Simulation summary

HSE06 gives NaNi2O4 (space group P21/m, No. 11) (temperature: 300) (remark: without scattering by spins, k-mesh untested) a largest eigenvalue of the κ_l tensor at room temperature (HSE06 + BTE) of 25.49 W/(m·K), an isotropic average of κ_l at room temperature in the absence of isotopic disorder (HSE06 Boltzmann transport calculation) of 14.94 W/(m·K), an a-axis lattice thermal conductivity at room temperature (BTE, HSE06) of 15.02 W/(m·K), a lattice contribution to the thermal conductivity along b at room temperature (Boltzmann transport, HSE06 hybrid functional) of 25.49 W/(m·K) and a c-axis κ_l at room temperature obtained by solving the BTE at the HSE06 level of 3.91 W/(m·K). HSE06 predicts that ScOF (space group P21/m, No. 11) (temperature: 300) has a largest eigenvalue of the κ_l tensor at room temperature (HSE06 + BTE) of 9.96 W/(m·K), an isotropic average of κ_l at room temperature in the absence of isotopic disorder (HSE06 Boltzmann transport calculation) of 9.32 W/(m·K), a 4ph share of the total scattering rate of heat-carrying phonons at room temperature (HSE06 phonon BTE) of 5.9 %, a cutoff MFP giving half of the total lattice thermal conductivity at room temperature by the BTE with the HSE06 hybrid functional of 20.6 nm, an a-axis lattice thermal conductivity at room temperature (BTE, HSE06) of 8.27 W/(m·K) and a lattice contribution to the thermal conductivity along b at room temperature (Boltzmann transport, HSE06 hybrid functional) of 9.94 W/(m·K). HSE06 predicts that MgGaAlSiN4 (space group I-4, No. 82) (temperature: 300) has a largest eigenvalue of the κ_l tensor at room temperature (HSE06 + BTE) of 71.70 W/(m·K), an isotropic average of κ_l at room temperature in the absence of isotopic disorder (HSE06 Boltzmann transport calculation) of 74.42 W/(m·K), a 4ph share of the total scattering rate of heat-carrying phonons at room temperature (HSE06 phonon BTE) of 1.5 %, a cutoff MFP giving half of the total lattice thermal conductivity at room temperature by the BTE with the HSE06 hybrid functional of 240.8 nm, an a-axis lattice thermal conductivity at room temperature (BTE, HSE06) of 71.70 W/(m·K) and a lattice contribution to the thermal conductivity along b at room temperature (Boltzmann transport, HSE06 hybrid functional) of 71.70 W/(m·K). HSE06 gives K2MgS2 (space group Ibam) (temperature: 300) a largest eigenvalue of the κ_l tensor at room temperature (HSE06 + BTE) of 1.94 W/(m·K), an isotropic average of κ_l at room temperature in the absence of isotopic disorder (HSE06 Boltzmann transport calculation) of 1.40 W/(m·K), a 4ph share of the total scattering rate of heat-carrying phonons at room temperature (HSE06 phonon BTE) of 15.4 %, a cutoff MFP giving half of the total lattice thermal conductivity at room temperature by the BTE with the HSE06 hybrid functional of 5.8 nm, an a-axis lattice thermal conductivity at room temperature (BTE, HSE06) of 1.19 W/(m·K) and a lattice contribution to the thermal conductivity along b at room temperature (Boltzmann transport, HSE06 hybrid functional) of 1.02 W/(m·K). HSE06 predicts that Cs2RbCa2Mo2O8(AsO4) (space group C2/c, No. 15) (temperature: 300) has a largest eigenvalue of the κ_l tensor at room temperature (HSE06 + BTE) of 0.88 W/(m·K), an isotropic average of κ_l at room temperature in the absence of isotopic disorder (HSE06 Boltzmann transport calculation) of 0.72 W/(m·K), a 4ph share of the total scattering rate of heat-carrying phonons at room temperature (HSE06 phonon BTE) of 26.3 %, a cutoff MFP giving half of the total lattice thermal conductivity at room temperature by the BTE with the HSE06 hybrid functional of 3.1 nm, an a-axis lattice thermal conductivity at room temperature (BTE, HSE06) of 0.77 W/(m·K) and a lattice contribution to the thermal conductivity along b at room temperature (Boltzmann transport, HSE06 hybrid functional) of 0.58 W/(m·K). HSE06 predicts that NiGeO3 (space group R-3, No. 148) (temperature: 300) (remark: without scattering by spins) has a largest eigenvalue of the κ_l tensor at room temperature (HSE06 + BTE) of 17.55 W/(m·K), an isotropic average of κ_l at room temperature in the absence of isotopic disorder (HSE06 Boltzmann transport calculation) of 17.16 W/(m·K), an a-axis lattice thermal conductivity at room temperature (BTE, HSE06) of 17.55 W/(m·K), a lattice contribution to the thermal conductivity along b at room temperature (Boltzmann transport, HSE06 hybrid functional) of 17.55 W/(m·K) and a c-axis κ_l at room temperature obtained by solving the BTE at the HSE06 level of 15.27 W/(m·K). HSE06 gives KYHf3CN4 (space group R3m, No. 160) a largest eigenvalue of the κ_l tensor at room temperature (HSE06 + BTE) of 17.03 W/(m·K). HSE06 gives Ge2SiN4 (space group P21/m, No. 11) (temperature: 300) a largest eigenvalue of the κ_l tensor at room temperature (HSE06 + BTE) of 133.02 W/(m·K), an isotropic average of κ_l at room temperature in the absence of isotopic disorder (HSE06 Boltzmann transport calculation) of 92.05 W/(m·K), a 4ph share of the total scattering rate of heat-carrying phonons at room temperature (HSE06 phonon BTE) of 3.0 %, a cutoff MFP giving half of the total lattice thermal conductivity at room temperature by the BTE with the HSE06 hybrid functional of 186.7 nm, an a-axis lattice thermal conductivity at room temperature (BTE, HSE06) of 54.41 W/(m·K) and a lattice contribution to the thermal conductivity along b at room temperature (Boltzmann transport, HSE06 hybrid functional) of 133.02 W/(m·K). HSE06 gives ScCuZnP2 (space group P3m1, No. 156) (temperature: 300) a largest eigenvalue of the κ_l tensor at room temperature (HSE06 + BTE) of 4.83 W/(m·K), an isotropic average of κ_l at room temperature in the absence of isotopic disorder (HSE06 Boltzmann transport calculation) of 4.30 W/(m·K), a 4ph share of the total scattering rate of heat-carrying phonons at room temperature (HSE06 phonon BTE) of 13.5 %, a cutoff MFP giving half of the total lattice thermal conductivity at room temperature by the BTE with the HSE06 hybrid functional of 29.2 nm, an a-axis lattice thermal conductivity at room temperature (BTE, HSE06) of 4.83 W/(m·K) and a lattice contribution to the thermal conductivity along b at room temperature (Boltzmann transport, HSE06 hybrid functional) of 4.83 W/(m·K). HSE06 gives RbMn4O8 (space group Cm, No. 8) (temperature: 300) (remark: without scattering by spins) a largest eigenvalue of the κ_l tensor at room temperature (HSE06 + BTE) of 24.21 W/(m·K), an isotropic average of κ_l at room temperature in the absence of isotopic disorder (HSE06 Boltzmann transport calculation) of 10.97 W/(m·K), an a-axis lattice thermal conductivity at room temperature (BTE, HSE06) of 3.35 W/(m·K), a lattice contribution to the thermal conductivity along b at room temperature (Boltzmann transport, HSE06 hybrid functional) of 24.21 W/(m·K) and a c-axis κ_l at room temperature obtained by solving the BTE at the HSE06 level of 5.19 W/(m·K). HSE06 predicts that LaAlO3 (space group Imma, No. 74) (temperature: 300, grain: 20) has a largest eigenvalue of the κ_l tensor at room temperature (HSE06 + BTE) of 10.42 W/(m·K), an isotropic average of κ_l at room temperature in the absence of isotopic disorder (HSE06 Boltzmann transport calculation) of 9.79 W/(m·K), a 4ph share of the total scattering rate of heat-carrying phonons at room temperature (HSE06 phonon BTE) of 9.7 %, a cutoff MFP giving half of the total lattice thermal conductivity at room temperature by the BTE with the HSE06 hybrid functional of 4.4 nm, an a-axis lattice thermal conductivity at room temperature (BTE, HSE06) of 10.42 W/(m·K) and a lattice contribution to the thermal conductivity along b at room temperature (Boltzmann transport, HSE06 hybrid functional) of 8.53 W/(m·K). When LaAlO3 (R-3c) is measured, the thermal conductivity is 0.32 W/(cm K) (single crystal, substrate at superconducting YBCO bolometer operating temperature). HSE06 predicts that LaZnAlP2O (space group P63mc) has a largest eigenvalue of the κ_l tensor at room temperature (HSE06 + BTE) of 10.86 W/(m·K). HSE06 predicts that CuPtF6 (space group P-1, No. 2) (temperature: 300) (remark: without scattering by spins) has a largest eigenvalue of the κ_l tensor at room temperature (HSE06 + BTE) of 3.76 W/(m·K), an isotropic average of κ_l at room temperature in the absence of isotopic disorder (HSE06 Boltzmann transport calculation) of 2.95 W/(m·K), an a-axis lattice thermal conductivity at room temperature (BTE, HSE06) of 2.89 W/(m·K), a lattice contribution to the thermal conductivity along b at room temperature (Boltzmann transport, HSE06 hybrid functional) of 2.71 W/(m·K) and a c-axis κ_l at room temperature obtained by solving the BTE at the HSE06 level of 3.73 W/(m·K). HSE06 gives Pt2TiO6 (space group P42/mnm, No. 136) (temperature: 300) a largest eigenvalue of the κ_l tensor at room temperature (HSE06 + BTE) of 40.56 W/(m·K), an isotropic average of κ_l at room temperature in the absence of isotopic disorder (HSE06 Boltzmann transport calculation) of 34.28 W/(m·K), a 4ph share of the total scattering rate of heat-carrying phonons at room temperature (HSE06 phonon BTE) of 2.6 %, a cutoff MFP giving half of the total lattice thermal conductivity at room temperature by the BTE with the HSE06 hybrid functional of 105.3 nm, an a-axis lattice thermal conductivity at room temperature (BTE, HSE06) of 30.49 W/(m·K) and a lattice contribution to the thermal conductivity along b at room temperature (Boltzmann transport, HSE06 hybrid functional) of 30.49 W/(m·K). HSE06 gives Y3CuO6 (space group P-1, No. 2) (temperature: 300, grain: 10) a largest eigenvalue of the κ_l tensor at room temperature (HSE06 + BTE) of 7.78 W/(m·K), an isotropic average of κ_l at room temperature in the absence of isotopic disorder (HSE06 Boltzmann transport calculation) of 6.83 W/(m·K), a 4ph share of the total scattering rate of heat-carrying phonons at room temperature (HSE06 phonon BTE) of 8.8 %, a cutoff MFP giving half of the total lattice thermal conductivity at room temperature by the BTE with the HSE06 hybrid functional of 53.7 nm, an a-axis lattice thermal conductivity at room temperature (BTE, HSE06) of 7.22 W/(m·K) and a lattice contribution to the thermal conductivity along b at room temperature (Boltzmann transport, HSE06 hybrid functional) of 7.50 W/(m·K). HSE06 gives ZnCoAlO4 (space group Imma) (temperature: 300) a largest eigenvalue of the κ_l tensor at room temperature (HSE06 + BTE) of 45.67 W/(m·K), an isotropic average of κ_l at room temperature in the absence of isotopic disorder (HSE06 Boltzmann transport calculation) of 44.32 W/(m·K), a 4ph share of the total scattering rate of heat-carrying phonons at room temperature (HSE06 phonon BTE) of 2.7 %, a cutoff MFP giving half of the total lattice thermal conductivity at room temperature by the BTE with the HSE06 hybrid functional of 164.3 nm, an a-axis lattice thermal conductivity at room temperature (BTE, HSE06) of 41.15 W/(m·K) and a lattice contribution to the thermal conductivity along b at room temperature (Boltzmann transport, HSE06 hybrid functional) of 45.67 W/(m·K). HSE06 predicts that GeSiO4 (space group Cmmm, No. 65) (temperature: 300) has a largest eigenvalue of the κ_l tensor at room temperature (HSE06 + BTE) of 70.03 W/(m·K), an isotropic average of κ_l at room temperature in the absence of isotopic disorder (HSE06 Boltzmann transport calculation) of 56.03 W/(m·K), a 4ph share of the total scattering rate of heat-carrying phonons at room temperature (HSE06 phonon BTE) of 2.4 %, a cutoff MFP giving half of the total lattice thermal conductivity at room temperature by the BTE with the HSE06 hybrid functional of 65.0 nm, an a-axis lattice thermal conductivity at room temperature (BTE, HSE06) of 49.25 W/(m·K) and a lattice contribution to the thermal conductivity along b at room temperature (Boltzmann transport, HSE06 hybrid functional) of 41.56 W/(m·K). HSE06 predicts that BiMnGaO5 (space group Pbam, No. 55) (temperature: 300) (remark: without scattering by spins) has a largest eigenvalue of the κ_l tensor at room temperature (HSE06 + BTE) of 3.70 W/(m·K), an isotropic average of κ_l at room temperature in the absence of isotopic disorder (HSE06 Boltzmann transport calculation) of 3.42 W/(m·K), an a-axis lattice thermal conductivity at room temperature (BTE, HSE06) of 3.33 W/(m·K), a lattice contribution to the thermal conductivity along b at room temperature (Boltzmann transport, HSE06 hybrid functional) of 3.18 W/(m·K) and a c-axis κ_l at room temperature obtained by solving the BTE at the HSE06 level of 3.70 W/(m·K). HSE06 gives Be2PN3 (space group Cmc21, No. 36) (temperature: 300) a largest eigenvalue of the κ_l tensor at room temperature (HSE06 + BTE) of 143.72 W/(m·K), an isotropic average of κ_l at room temperature in the absence of isotopic disorder (HSE06 Boltzmann transport calculation) of 121.36 W/(m·K), a 4ph share of the total scattering rate of heat-carrying phonons at room temperature (HSE06 phonon BTE) of 3.0 %, a cutoff MFP giving half of the total lattice thermal conductivity at room temperature by the BTE with the HSE06 hybrid functional of 144.9 nm, an a-axis lattice thermal conductivity at room temperature (BTE, HSE06) of 101.60 W/(m·K) and a lattice contribution to the thermal conductivity along b at room temperature (Boltzmann transport, HSE06 hybrid functional) of 118.10 W/(m·K). HSE06 predicts that NiAs-type MnTe (temperature: 300) (remark: without scattering by spins) has a largest eigenvalue of the κ_l tensor at room temperature (HSE06 + BTE) of 2.54 W/(m·K), an isotropic average of κ_l at room temperature in the absence of isotopic disorder (HSE06 Boltzmann transport calculation) of 1.91 W/(m·K), an a-axis lattice thermal conductivity at room temperature (BTE, HSE06) of 1.58 W/(m·K), a lattice contribution to the thermal conductivity along b at room temperature (Boltzmann transport, HSE06 hybrid functional) of 1.58 W/(m·K) and a c-axis κ_l at room temperature obtained by solving the BTE at the HSE06 level of 2.54 W/(m·K). Experimentally, MnTe (P63/mmc) has a thermal conductivity of 0.013 W/(cm K) (298 K, stoichiometric). HSE06 predicts that Cs2AgNbTe4 (space group Fddd, No. 70) (temperature: 300) has a largest eigenvalue of the κ_l tensor at room temperature (HSE06 + BTE) of 0.36 W/(m·K), an isotropic average of κ_l at room temperature in the absence of isotopic disorder (HSE06 Boltzmann transport calculation) of 0.23 W/(m·K), a 4ph share of the total scattering rate of heat-carrying phonons at room temperature (HSE06 phonon BTE) of 25.6 %, a cutoff MFP giving half of the total lattice thermal conductivity at room temperature by the BTE with the HSE06 hybrid functional of 4.1 nm, an a-axis lattice thermal conductivity at room temperature (BTE, HSE06) of 0.36 W/(m·K) and a lattice contribution to the thermal conductivity along b at room temperature (Boltzmann transport, HSE06 hybrid functional) of 0.17 W/(m·K). HSE06 gives calcite-type AlBO3 (temperature: 300) a largest eigenvalue of the κ_l tensor at room temperature (HSE06 + BTE) of 42.94 W/(m·K), an isotropic average of κ_l at room temperature in the absence of isotopic disorder (HSE06 Boltzmann transport calculation) of 42.75 W/(m·K), a 4ph share of the total scattering rate of heat-carrying phonons at room temperature (HSE06 phonon BTE) of 3.0 %, a cutoff MFP giving half of the total lattice thermal conductivity at room temperature by the BTE with the HSE06 hybrid functional of 35.5 nm, an a-axis lattice thermal conductivity at room temperature (BTE, HSE06) of 42.94 W/(m·K) and a lattice contribution to the thermal conductivity along b at room temperature (Boltzmann transport, HSE06 hybrid functional) of 42.94 W/(m·K). HSE06 gives Mg2BN2Cl (space group P-6m2, No. 187) (temperature: 300) a largest eigenvalue of the κ_l tensor at room temperature (HSE06 + BTE) of 11.58 W/(m·K), an isotropic average of κ_l at room temperature in the absence of isotopic disorder (HSE06 Boltzmann transport calculation) of 10.01 W/(m·K), a 4ph share of the total scattering rate of heat-carrying phonons at room temperature (HSE06 phonon BTE) of 25.8 %, a cutoff MFP giving half of the total lattice thermal conductivity at room temperature by the BTE with the HSE06 hybrid functional of 10.1 nm, an a-axis lattice thermal conductivity at room temperature (BTE, HSE06) of 11.58 W/(m·K) and a lattice contribution to the thermal conductivity along b at room temperature (Boltzmann transport, HSE06 hybrid functional) of 11.58 W/(m·K). HSE06 gives GdAl(BO3)2 (space group Ibam, No. 72) (temperature: 300) (remark: without scattering by spins) a largest eigenvalue of the κ_l tensor at room temperature (HSE06 + BTE) of 5.34 W/(m·K), an isotropic average of κ_l at room temperature in the absence of isotopic disorder (HSE06 Boltzmann transport calculation) of 4.93 W/(m·K), an a-axis lattice thermal conductivity at room temperature (BTE, HSE06) of 5.26 W/(m·K), a lattice contribution to the thermal conductivity along b at room temperature (Boltzmann transport, HSE06 hybrid functional) of 3.99 W/(m·K) and a c-axis κ_l at room temperature obtained by solving the BTE at the HSE06 level of 5.34 W/(m·K).